Calculated properties

Formula & Space group & Case & Theory & Remark & log10 of the vacancy-to-host-atom ratio at which half of the fluorine is trapped at 100 °C & log10 of the vacancy-to-host-atom ratio at which half of the fluorine is trapped at 400 °C & log10 of the vacancy-to-host-atom ratio at which half of the fluorine is trapped at 800 °C \\
\hline
hexagonal molybdenum monophosphide (MoP) & P$\bar{6}$m2, No. 187 & fluorine trapped by the phosphorus vacancy & r²SCAN & not checked against measurements & -39.2 & -22.3 & -14.4 \\